compound & symmetry & case & theory & remark & result \\
\hline
BeCd2HgSe4 & Pmm2 & - & HSE12s & - & calculated band gap E_g 1.4 eV \\
Ta2W2Ru & P-1 & - & PBEsol+DMFT & - & largest lasting magnetic moment of any d shell in the paramagnetic regime 0.069 μB; max. instantaneous d moment 1.551 μB; mass enhancement m*/m 1.050 \\
Sn7Se2Te5 & C2/m & lattice fixed to that of Pb7Se2Te5 & DFT-PBEsol & - & average nearest-neighbor distance ⟨d_NN⟩ 3.097 angstrom; average distance from the Sn site to its 6 nearest neighbors 3.175 angstrom \\
Fe2CrCSn & P4/mmm & -3% strain applied along the [001] axis & PET-OMat-S (machine-learned potential) & without LO-TO splitting & highest optical phonon frequency at Γ 728 cm⁻¹ \\